Simulation summary

CH$_4$(ads) → CH$_3$(ads) + H(ads) on Mo(110) with a preadsorbed CH$_3$ density of 7.1 nm⁻², surface cell area 1.12 nm²
functional: harmonic transition-state theory on rev-vdW-DF2
remark: this method missed its lab check on clean surfaces' barriers; the layer rearranges into a higher form than its reference, and a lower one may exist
base-10 logarithm of the forward reaction rate constant in s⁻¹ at 200 °C: -0.8
base-10 logarithm of the forward reaction rate constant in s⁻¹ at 300 °C: 1.0
base-10 logarithm of the forward reaction rate constant in s⁻¹ at 400 °C: 2.3
log10 of the site-normalized backward rate constant in s⁻¹ at unit coverages, 300 °C: 4.1
decadic logarithm of the reactive sticking coefficient at 300 °C in the absence of blocking by the layer: -10.9

bare tungsten(110), reaction Hf(NMe2)4 → C8H23HfN4* + H* (by C-H scission; Hf(NMe2)4 = tetrakis(dimethylamido)hafnium) at a full inhibitor layer of bis(dimethylamino)dimethylsilane (bound by SiMe2(NMe2)2 → SiC4H12N* + C2H6N*; 1.3 per nm²), 1.48 nm² supercell, gas pressure 10 Pa
functional: transition-state theory on rev-vdW-DF2//r²SCAN+rVV10
remark: not checked against measurements; an unconfirmed saddle; assumes that the H is carried off; the inhibitors move aside, over an unknown barrier; with estimated vibrations
log10 of the net turnover frequency in s⁻¹ at 150 °C, neglecting competing reactions: -17.7
log10 of the net turnover frequency in s⁻¹ at 250 °C, neglecting competing reactions: -15.6
log10 of the net turnover frequency in s⁻¹ at 350 °C, neglecting competing reactions: -14.2

wurtzite GaN (P63mc), Sr on Ga's site, in its lowest form at each charge
functional: r2SCAN
remark: one charge would lose its carrier to a band; not checked against measurements
(+1/0) level relative to the valence band maximum: -0.03 eV
∂(ε(+1/0) − E$_{VBM}$)/∂P: -3 meV/GPa
pressure coefficient of the energy separation from the (+1/0) level up to the CBM: 39 meV/GPa

the gas-phase ligand exchange ZrF4 + SiH2Cl2 → ZrClF3 + SiH2ClF
functional: transition-state theory with Eckart tunneling on ωB97M-V//ωB97X-D3(BJ)
remark: not checked against measurements
high-pressure-limit log₁₀(reaction efficiency per collision) at 100 °C: -9.1
high-pressure-limit log₁₀(reaction efficiency per collision) at 200 °C: -8.2
high-pressure-limit log₁₀(reaction efficiency per collision) at 300 °C: -7.6
high-pressure-limit log₁₀(reaction efficiency per collision) at 400 °C: -7.2

amorphous InGaZnO$_4$, Zn atom (bonded to 4 O; 3.58 Å from the defect) at interstitial H (charge -1; as a hydroxyl; nearest metals Ga at 2.2 Å, Zn at 2.4 Å, Ga at 2.4 Å, In at 2.9 Å and Ga at 3.0 Å)
functional: LAK on r²SCAN geometries
remark: such values missed their lab check; a learned potential made the glass; metals trap two of the electrons, and in HSE06 such forms are almost never as stable as charge +1; includes a lasting rearrangement of the glass
nuclear quadrupole coupling constant C_Q of ⁶⁷Zn: -14.8 MHz

gaseous pentaethoxoniobium (Nb(OEt)5), Nb atom (bonded to 5 O), isolated molecule
functional: HSE06 ΔSCF on r²SCAN+rVV10 geometries
remark: its lab check passed, but lacked some of these elements; less sure for a transition metal in a compound
XPS chemical shift of Nb 3d5/2 vs. Nb bonded to 5 Cl in NbCl$_5$(g): -2.50 eV

baddeleyite (ZrO$_2$), technetium replacing zirconium (TcZr), minimum-energy configuration at every charge state
functional: HSE06
remark: the supercell may bias an open shell's anisotropy; not checked against measurements
lowest principal value of the defect elastic dipole, q = -1, Fermi energy at the valence-band maximum (expansion positive): -5.8 eV
median eigenvalue of P$_{ij}$ for q = -1 and E$_F$ = E$_v$ (positive = lattice expansion): -1.3 eV
highest elastic dipole principal value for the defect with charge -1, Fermi level at the top of the valence band (expansion positive): 4.3 eV

wurtzite CoO(0001) with 5.7 bridging OH per nm² (a model of cobalt's native oxide), reaction Mo(NMe2)4 → Mo(NMe2)3* + NMe2* (with further changes of bonds; Mo(NMe2)4 = tetrakis(dimethylamido)molybdenum), 1.40 nm² cell
functional: optB88-vdW//r²SCAN+rVV10
remark: r2SCAN+rVV10 missed its lab check on barriers; an electron probably moves on adsorption; includes a rearrangement of the surface; this method nearly closes the oxide's gap
activation barrier from the adsorbed state: 0.55 eV

C40 NbSi2 (P6222)
functional: RPBE
remark: not checked against measurements
electron-phonon coupling parameter: 0.377
transport electron-phonon coupling constant λ$_{tr}$ along a: 0.374
c-axis transport electron–phonon coupling constant: 0.341
ω$_{ln}$ (log-averaged phonon frequency): 27.1 meV

perovskite CaHfO3, (111) film at -2% biaxial strain, space group P21/c, pseudocubic axes a ≤ b ≤ c
functional: PBEsol
remark: the same calculation in PBEsol on the r2SCAN+rVV10 structure missed its lab check
optical dielectric constant along the a axis: 4.39
clamped-ion permittivity along the b axis: 4.48
high-frequency dielectric constant along c: 4.48

Si-terminated bare CoSi$_2$(111) surface (outermost trilayer Si-Co-Si), C atom (in C8H21N2Si; bonded to 3 C and N; C-C 1.52 to 1.53 Å, C-N 1.52 Å) of reacted SiH2(NHtBu)2 (split into C8H21N2Si (on Co and Si) and H (on Co and Si)), areal coverage of 0.91 per square nanometer
functional: r²SCAN+rVV10
remark: other products may be lower
height h above the top non-H atom of the adsorbate-free slab: 3.2 Å

cassiterite (SnO$_2$), nitrogen replacing oxygen (NO), charge +1, spin 1, about Cs symmetry, nucleus: N with 3 Sn at 2.14 to 2.43 Å, part of the defect and with the most spin
functional: PBEsol on HSE06 geometries
remark: this charge is never the stable one
isotropic ¹⁴N hfcc: 16.0 MHz
nitrogen-14 anisotropic hyperfine parameter (A∥ − a)/2: -16.9 MHz
quadrupolar coupling constant C$_Q$ for nitrogen-14: -3.94 MHz
spin density integrated over the atom's Voronoi cell: 1.456 electrons

aqueous reaction Si(OH)$_3$-NH$_2$ + HF + H$_3$PO$_4$ (Si–N cleavage, silicon nitride cluster model), with 3 extra water molecules treated explicitly, 1 mol L⁻¹ preassembled etchant, via an associative pathway
functional: ωB97M-V/C-PCM//B3LYP-D4
remark: this method missed its lab check
ΔG(separated reactants → reactant complex) at 25 °C: -9.6 kJ mol⁻¹
Gibbs free energy difference ΔG at 25 °C of transition state 1 (Si-F formation accompanied by H transfer) with respect to the sum of the isolated reactants: 6.2 kJ mol⁻¹
ΔG(separated reactants → intermediate adduct) at 25 °C: -41.4 kJ mol⁻¹
ΔG of TS2 vs. separated reactants (Si–N cleavage, 25 °C): -20.4 kJ mol⁻¹
Gibbs free energy change from the separated reactants to the product complex at 25 °C: -78.3 kJ mol⁻¹

α-Ge, tin-boron pair (SnGe–BGe), at the measured lattice, charge -1, C3v symmetry, local vibrational mode: the 2nd highest of 2, mainly a stretch of Sn-B
functional: PBEsol
vibrational wavenumber in the harmonic approximation using a cell with 64 sites and a single k point: 501 cm-1

reaction TiCpCl* → TiCl* + (Cp)* on Al-terminated γ-TiAl(110)
functional: optB88-vdW//rev-vdW-DF2
remark: the same calculation in rev-vdW-DF2 missed its lab check; the saddle has no imaginary mode on a rigid slab
barrier height from the adsorbed reactant to the transition state: 1.70 eV

polar orthorhombic (Pca21) HfO$_2$ with Al on 6.25% of the cation sites and compensating vacancies on 1.56% of the O sites, uniform cation-plane-crossing switching path through Pbcm (oxygen crosses), (111) film, ε$_{biax}$ = +1%, one quasirandom Hf$_{30}$Al$_2$O$_{63}$ cell
functional: r²SCAN+rVV10
remark: this method missed its lab check; real films switch at far lower fields
intrinsic coercive field for forward switching, from the steepest slope of the energy path: 18.3 MV/cm
intrinsic E$_c$ from the steepest slope of the path (backward): 17.4 MV/cm